According to DFT-PBEsol, Hf2NbAu [P4/mmm] has a density of states within about 0.2 eV of the Fermi level of 0.916 states/eV per atom, a mean Fermi velocity of 4.208 10⁵ m/s, a shear modulus (Hill average) of 38.14 GPa, a Young's modulus (Hill average) of 105.4 GPa, an elastic constant C11 of 176.2 GPa and an elastic constant C12 of 157.3 GPa. At the DFT-r2SCAN level, hexagonal Mg3Rh2PtIn3 [P-62m, hexagonal] shows a density of states within about 0.2 eV of the Fermi level of 0.438 states/eV per atom. According to mBEEF, NbPdGa [P63/mmc] has a density of states within about 0.2 eV of the Fermi level of 0.561 states/eV per atom. At the HISS+SOC level, monoclinic VW2N3 [Cm, monoclinic] (in the unit cell of TaW2N3) (remark: doubtful: the run may have ended in a false, metastable or unconverged electronic or spin state) shows a density of states within about 0.2 eV of the Fermi level of 0.315 states/eV per atom. At the HSE06+D3(BJ) level, hexagonal zirconium ditelluride [P63mc, hexagonal] shows a density of states within about 0.2 eV of the Fermi level of 0.251 states/eV per atom. At the DFT-HSE06 level, MnTiNbAu [P4mm] shows a density of states within about 0.2 eV of the Fermi level of 0.541 states/eV per atom, a spin polarisation near the Fermi level of -18.75 % and a largest spin moment on one atom of 4.115 μB. At the DFT-HSE06 level, trigonal Pd3AgCu2 [P-3m1, trigonal] shows a density of states within about 0.2 eV of the Fermi level of 0.318 states/eV per atom. At the GAM level, cubic LaAl [Pm-3m, cubic] shows a density of states within about 0.2 eV of the Fermi level of 0.328 states/eV per atom and a mean Fermi velocity of 4.812 10⁵ m/s. At the DFT-r2SCAN level, LaNiAl3 [I-4m2] shows a density of states within about 0.2 eV of the Fermi level of 0.539 states/eV per atom. According to rMS-RPBEl, hexagonal Ti4ZnInN2 [P-6m2, hexagonal] (-1% strain applied along the [1-100] axis) has a density of states within about 0.2 eV of the Fermi level of 0.459 states/eV per atom. According to PBEsol+SOC, Mn2Fe2PdPt [P2/m] (on the lattice of Mn2Fe2PdNi) has a density of states within about 0.2 eV of the Fermi level of 1.046 states/eV per atom, a largest spin moment on one atom of 3.150 μB and a largest orbital moment on one atom, in size of 0.054 μB. At the DFT-r2SCAN level, hexagonal Ti3Ir2NiZn3 [P-62m, hexagonal] (in the unit cell of Ti3Ir2NiAl3) (remark: doubtful: the average over energy may be far from the value at the Fermi level itself, and can even change the other way) shows a density of states within about 0.2 eV of the Fermi level of 0.694 states/eV per atom. According to DFT-HSE06, tetragonal NiAg2In [I4/mmm, tetragonal] (in the unit cell of AuAg2In) has a density of states within about 0.2 eV of the Fermi level of 0.309 states/eV per atom, a spin polarisation near the Fermi level of -10.78 % and a largest spin moment on one atom of 0.984 μB. According to DFT (LDA), TaIrRhNi [Pmmm] has a density of states within about 0.2 eV of the Fermi level of 0.787 states/eV per atom and a mean Fermi velocity of 2.954 10⁵ m/s. At the DFT-r2SCAN level, Cu2MoBr6 [R-3] (+1.2% biaxial strain in the (0001) plane) shows a density of states within about 0.2 eV of the Fermi level of 0.592 states/eV per atom, a spin polarisation near the Fermi level of 98.85 % and a largest spin moment on one atom of 1.999 μB. According to r²SCAN+SOC, tetragonal LaRhGa6 [P4/mmm, tetragonal] has a density of states within about 0.2 eV of the Fermi level of 0.313 states/eV per atom.